Simulation summary

[r2SCAN+U] UWO6 (P-1), spin-paired calculation: calculated lowest direct bandgap = 2.42 eV